## Ca2TeF2 (I4/mmm), Na dopant on a Ca site, 1 out of 10
MACE-MPA-0 (machine-learned potential) results
substitution energy E_sub: 1.6 eV

## C11b Ti2Pd, Re dopant on a Ti site, 1 out of 18
PET-MAD-S 1.6 (machine-learned potential) results
substitution energy E_sub: 0.8 eV

## Zr2Ta2WC5 (C2/m), O dopant on a C site (next to 3 Ta and 3 Zr), 1 out of 15
r2SCAN results
substitution energy E_sub: -3.3 eV

## 2H-tungsten diselenide (P63/mmc), Hf dopant on a W site, 1 out of 8
rVV10 results
substitution energy E_sub: -0.9 eV

## chalcopyrite cadmium germanium arsenide, Na dopant on a Ge site, 1 out of 8
r2SCAN results
substitution energy E_sub: 2.0 eV

## Ca2GaAl (Cmcm), Pb dopant on a Ga site, 1 out of 8
HSE06 results
remark: doubtful: it includes the strain energy of another functional's geometry
substitution energy E_sub: 0.0 eV

## BaMnNiP2 (I-4m2), Cr dopant on a Mn site, 1 out of 5
SevenNet-l3i5 (machine-learned potential) results
substitution energy E_sub: 0.3 eV

## Pb7S4Se3 (Cm), Sb substituting for Pb (site 7 of 7), 1 in 21
PET-OMAD-S (machine-learned potential) results
substitution energy E_sub: 0.9 eV

## Au2Cu13 (P-1), Cd dopant on an Au site, 1 out of 4
LDA results
remark: doubtful: it includes the strain energy of another functional's geometry
substitution energy E_sub: 0.3 eV

## SnGe2STe2 (P3m1), Pb dopant on a Ge site (next to 3 S and 3 Te), 1 out of 8
PBEsol results
substitution energy E_sub: -0.4 eV

## Ga4GeSb2Te (I-42m), In substituting for Ga, 1 in 16
PET-MAD-S 1.6 (machine-learned potential) results
substitution energy E_sub: 0.1 eV

## stannite-type copper zinc germanium selenide, Sn dopant on a Zn site, 1 out of 4
MS0 results
remark: doubtful: it includes the strain energy of another functional's geometry
substitution energy E_sub: 1.8 eV

## ScPt9Sn2 (P4/mmm), Bi dopant on a Sn site, 1 out of 4
PET-OMat-S (machine-learned potential) results
substitution energy E_sub: 1.5 eV

## Ti3Sn (Pm-3m), Ga dopant on a Sn site, 1 out of 8
optB86b-vdW results
remark: doubtful: it includes the strain energy of another functional's geometry
substitution energy E_sub: -0.1 eV

## Cu2ZnO4 (I41/amd), Cd substituting for Zn, 1 in 4
PBEsol results
remark: not the ground state
substitution energy E_sub: 1.1 eV

## Mg2Rh (P-62m), Li substituting for Mg (12-fold site), 1 in 18
LDA results
remark: doubtful: it includes the strain energy of another functional's geometry
substitution energy E_sub: 0.4 eV

## ZrNiCuSi2 (I-4m2), Nb dopant on a Zr site, 1 out of 5
LDA results
remark: doubtful: it includes the strain energy of another functional's geometry
substitution energy E_sub: 1.4 eV

## Ta5B2Ge (Fmmm), Zr dopant on a Ta site (4-fold site), 1 out of 20
HSE06 results
substitution energy E_sub: 1.3 eV

## beta-potassium silanide (Pnma), Ge dopant on a Si site, 1 out of 8
PBEsol+D3 results
remark: doubtful: it includes the strain energy of another functional's geometry
substitution energy E_sub: 0.0 eV

## Ga3Al5P2As6 (R3m), In dopant on an Al site (site 4 of 5), 1 out of 15
SOGGA results
remark: doubtful: it includes the strain energy of another functional's geometry
substitution energy E_sub: 0.5 eV

## Hg2SeTe (P3m1), I dopant on a Te site (site 1 of 3), 1 out of 9
r2SCAN results
substitution energy E_sub: -0.1 eV

## In6GaAs7 (Cm), Te dopant on an As site (site 3 of 7), 1 out of 21
LDA results
remark: doubtful: it includes the strain energy of another functional's geometry
substitution energy E_sub: 0.2 eV

## Mg3HgTe4 (P-43m), Ga substituting for Hg, 1 in 4
PBEsol results
substitution energy E_sub: 0.4 eV

## Sr2InNbO6 (P21/c), Ge dopant on a Nb site, 1 out of 4
SOGGA results
remark: doubtful: it includes the strain energy of another functional's geometry
substitution energy E_sub: 5.9 eV

## B2 cobalt aluminide, Pb dopant on an Al site, 1 out of 16
r2SCAN results
substitution energy E_sub: 4.1 eV

## TaSe2 (tantalum diselenide) (Cm), I dopant on a Se site (site 1 of 2), 1 out of 24
PET-OMat-S (machine-learned potential) results
remark: doubtful: it includes the strain energy of another functional's geometry
substitution energy E_sub: 0.5 eV

## Hf2Ir2Co2InAl (P-4m2), Rh dopant on a Co site, 1 out of 8
PBEsol results
substitution energy E_sub: -0.9 eV

## Sc3In3Ga2N8 (C2/m), C dopant on a N site (site 5 of 5), 1 out of 24
PBEsol results
substitution energy E_sub: 3.5 eV

## Sr2Pd4P3 (I-4m2), Te substituting for P (4-fold site), 1 in 15
WC results
remark: doubtful: it includes the strain energy of another functional's geometry
substitution energy E_sub: 0.8 eV

## Hf3Pd4Bi2Sb2 (Fmm2), Sc dopant on a Hf site (site 2 of 2), 1 out of 9
PBEsol results
substitution energy E_sub: -0.6 eV

## Si6C5Ge (C222), P dopant on a C site (site 3 of 3), 1 out of 20
LDA results
remark: doubtful: it includes the strain energy of another functional's geometry
substitution energy E_sub: 0.4 eV

## LaIrPdAs2 (P4/nmm), Sr dopant on a La site, 1 out of 8
PET-OMAD-S (machine-learned potential) results
substitution energy E_sub: 0.9 eV